DFT results

Q: What does r²SCAN+rVV10 give for monoclinic ReF$_{6}$ (rhenium hexafluoride) in C2/c?
A: The V/N is 13.3 Å3/atom.

Task: estimate the r²SCAN+D4 result for triclinic AuSbF$_{8}$ in P$\bar{1}$.
Answer: V/N 14.7 Å3/atom

Q: What does r2SCAN meta-GGA give for NaAl3P2S2 in P-4m2?
A: The V/N is 21.9 Å3/atom.

Task: estimate the DFT (PBE) result for cubic CrNi$_{7}$C in F$\bar{4}$3m.
Answer: V/N 10.7 Å3/atom

Q: What does HSEsol give for tetragonal RbAuSe$_{2}$ in P4/mbm?
A: The V/N is 29.1 Å3/atom.

Q: What does r2SCAN meta-GGA give for orthorhombic MgNi$_{2}$In$_{3}$Sn$_{2}$ in Amm2 (without spin polarization)?
A: The V/N is 20.5 Å3/atom.

Q: What does DFT (PBEsol) give for cubic Co$_{3}$ZnH in Pm$\bar{3}$m?
A: The V/N is 9.2 Å3/atom.

Task: estimate the r2SCAN meta-GGA result for monoclinic Na$_{6}$Ge$_{2}$O$_{7}$ in C2/c.
Answer: V/N 13.6 Å3/atom

Task: estimate the r2SCAN meta-GGA result for rhombohedral BaSr$_{3}$Nb$_{2}$Mo$_{2}$O$_{12}$ in R32.
Answer: V/N 13.2 Å3/atom

Task: estimate the HSE06 hybrid DFT result for YScO3 in Pnma.
Answer: V/N 12.2 Å3/atom

Q: What does r2SCAN meta-GGA give for rhombohedral Ac$_{2}$NiMnO$_{6}$ in R$\bar{3}$?
A: The V/N is 12.1 Å3/atom.

Q: What does r²SCAN+rVV10 give for Co2(PO4)F in I41/amd?
A: The V/N is 11.2 Å3/atom.